First-principles data

amorphous phase of InGaZnO₄ (270 K/ps quench), O atom (bonded to 1 Ga and 2 Zn; to 1 In, 1 Ga and 1 Zn without the defect; 3.63 Å from the defect) at interstitial H (charge -1; as a hydroxyl; nearest metals Zn at 2.5 Å, Ga at 2.8 Å, In at 2.9 Å, Zn at 3.0 Å and Ga at 3.1 Å) / HSE06 on r²SCAN geometries (remark: such values missed their lab check; a learned potential made the glass; metals trap two of the electrons, and in HSE06 such forms are almost never as stable as charge +1; includes a lasting rearrangement of the glass; the sign means little, as η is near 1) / ¹⁷O C_Q -5.03 MHz